With r2SCAN on r2SCAN+rVV10 geometries, we obtain for a surface O atom (bonded to H and Hf, and to Sn of the adsorbate; level with the adsorbate-free surface's top heavy atom; one of 2 alike) beside intact adsorbed SnCl4 on amorphous HfO2 with 6.7 OH per nm² (coverage 0.84 per nm²) (remark: one small patch, and a learned potential made the glass) a ground-state Bader charge of O of -1.28 e and a final-state partial charge on O from Bader analysis, including the charge of the core hole of -0.87 e.